Simulation summary

formula  symmetry  system  functional  remark  result
SrRuAgP  P4/nmm  -  HSE06  -  near-Fermi-level density of states (DOS, window half-width ≈ 0.2 eV) 0.335 states/eV per atom
YCuBC  P4/nmm  -  GGA-PBEsol  -  near-Fermi-level density of states (DOS, window half-width ≈ 0.2 eV) 0.273 states/eV per atom; G_Hill 87.39 GPa; aggregate Young's modulus Y (VRH) 219.3 GPa; elastic stiffness coefficient c11 259.8 GPa; elastic stiffness coefficient c12 106.9 GPa; elastic stiffness coefficient c13 85.14 GPa
Sr₄RhAg₂  -  film, in (110) orientation,, thickness t ≈ 13 Å (ordered-cell indices), Ba substitution at the outermost Sr sites  r²SCAN  -  near-Fermi-level density of states (DOS, window half-width ≈ 0.2 eV) 0.641 states/eV per atom
AuAg₄Al (010)  Cmmm  12.5 Å thick  LDA  -  near-Fermi-level density of states (DOS, window half-width ≈ 0.2 eV) 0.317 states/eV per atom
Ca₂Mg₅Y (100)  I4/mmm  8.0 Å thick  r²SCAN  doubtful  near-Fermi-level density of states (DOS, window half-width ≈ 0.2 eV) 0.729 states/eV per atom
ScAgZn₂ (110)  Fm-3m  9.0 Å thick  HSE06  -  near-Fermi-level density of states (DOS, window half-width ≈ 0.2 eV) 0.279 states/eV per atom
IrIn₂  I4/mcm  -  HSE06  -  near-Fermi-level density of states (DOS, window half-width ≈ 0.2 eV) 0.376 states/eV per atom
Ru3B  Cmcm  -  r²SCAN+D3(BJ)-ATM+SOC  -  near-Fermi-level density of states (DOS, window half-width ≈ 0.2 eV) 0.763 states/eV per atom
Y4RuNi3  P4/mmm  -  HSE06  -  near-Fermi-level density of states (DOS, window half-width ≈ 0.2 eV) 0.435 states/eV per atom
Hf2Co2Zn  Immm  (100) surface, 8.0 Å film  HSE06  -  near-Fermi-level density of states (DOS, window half-width ≈ 0.2 eV) 0.504 states/eV per atom
CoNiAs (110)  F-43m  7.6 Å thick  WC  -  near-Fermi-level density of states (DOS, window half-width ≈ 0.2 eV) 0.921 states/eV per atom
Zr₂NbRh (110)  P4/mmm  7.0 Å thick  r²SCAN  -  near-Fermi-level density of states (DOS, window half-width ≈ 0.2 eV) 1.547 states/eV per atom
TaW5Mo4  P4/mmm  (110) surface, 6.7 Å film  GGA-PBEsol  -  near-Fermi-level density of states (DOS, window half-width ≈ 0.2 eV) 0.990 states/eV per atom
PdCuSn  I4/mmm  -  HSEsol  -  near-Fermi-level density of states (DOS, window half-width ≈ 0.2 eV) 0.296 states/eV per atom
Ru₂AuAl₃ (110)  P4/mmm  8.7 Å thick  r²SCAN+SOC  -  near-Fermi-level density of states (DOS, window half-width ≈ 0.2 eV) 0.366 states/eV per atom
HfCu2  P6/mmm  (11-20) surface, 10.6 Å film  HSE06  -  near-Fermi-level density of states (DOS, window half-width ≈ 0.2 eV) 0.540 states/eV per atom
B2 ScAg (110)  Pm-3m  7.2 Å thick  GGA-PBEsol  -  near-Fermi-level density of states (DOS, window half-width ≈ 0.2 eV) 1.213 states/eV per atom
V₂CS (11-20)  R-3m  7.6 Å thick  r²SCAN  -  near-Fermi-level density of states (DOS, window half-width ≈ 0.2 eV) 0.845 states/eV per atom
Hf₂TiNi₂ (001)  Immm  8.4 Å thick  r²SCAN  -  near-Fermi-level density of states (DOS, window half-width ≈ 0.2 eV) 1.290 states/eV per atom
Rh3Sn  Pm-3m  -  GGA-PBEsol  -  near-Fermi-level density of states (DOS, window half-width ≈ 0.2 eV) 1.075 states/eV per atom; Fermi-surface average of vF 3.196 10⁵ m/s; G_Hill 70.98 GPa; aggregate Young's modulus Y (VRH) 193.2 GPa; elastic stiffness coefficient c11 271.3 GPa; elastic stiffness coefficient c12 211.7 GPa
LaFeSi₃ (100)  I4mm  8.3 Å thick  r²SCAN  -  near-Fermi-level density of states (DOS, window half-width ≈ 0.2 eV) 0.589 states/eV per atom
Ni3Si  Pm-3m  (311) surface, 6.3 Å film  LDA  -  near-Fermi-level density of states (DOS, window half-width ≈ 0.2 eV) 0.939 states/eV per atom
YScSb  P4/nmm  -  HSE03  -  near-Fermi-level density of states (DOS, window half-width ≈ 0.2 eV) 0.719 states/eV per atom
Rh2PdZn3  P4/mmm  (110) surface, 8.4 Å film  r²SCAN  doubtful  near-Fermi-level density of states (DOS, window half-width ≈ 0.2 eV) 0.499 states/eV per atom
La₂NiSn₄ (110)  Amm2  6.4 Å thick  r²SCAN+rVV10  -  near-Fermi-level density of states (DOS, window half-width ≈ 0.2 eV) 0.392 states/eV per atom
RuPt (11-20)  P-6m2  8.2 Å thick  r²SCAN  -  near-Fermi-level density of states (DOS, window half-width ≈ 0.2 eV) 1.359 states/eV per atom
Cu₂RhSe₄  P2/m  -  HSE06  -  near-Fermi-level density of states (DOS, window half-width ≈ 0.2 eV) 0.374 states/eV per atom
CuIn₂Sn₂ (010)  C2/c  11.5 Å thick  r²SCAN  doubtful  near-Fermi-level density of states (DOS, window half-width ≈ 0.2 eV) 0.317 states/eV per atom
Ta₃WMo (010)  C2/m  9.1 Å thick  HSE06  -  near-Fermi-level density of states (DOS, window half-width ≈ 0.2 eV) 0.596 states/eV per atom
TaCo2NiSi5  P3m1  (11-20) surface, 5.7 Å film  HSE06  -  near-Fermi-level density of states (DOS, window half-width ≈ 0.2 eV) 0.370 states/eV per atom
Y₂SnC  R-3m  -  SOGGA  -  near-Fermi-level density of states (DOS, window half-width ≈ 0.2 eV) 0.344 states/eV per atom; Fermi-surface average of vF 5.614 10⁵ m/s
Hf4NbZn5  P4/mmm  (101) surface, 13.0 Å film  r²SCAN  -  near-Fermi-level density of states (DOS, window half-width ≈ 0.2 eV) 0.699 states/eV per atom